Simulation summary

orthorhombic ZnNiCrO4 in Imma by r²SCAN+U => site moments (Ni) 1.44 μB, site moments (Cr) 2.18 μB
MoCoNi in Imm2 by r2SCAN => states at the Fermi level 0.69 per eV per atom
tetragonal Sc2Mg5Zr in I4/mmm by r2SCAN => magnetisation 0.064 T, spin polarisation at Fermi level 22 %
RbBiZnTe3 in P21/m by r²SCAN+rVV10 => formation energy -0.6 eV per atom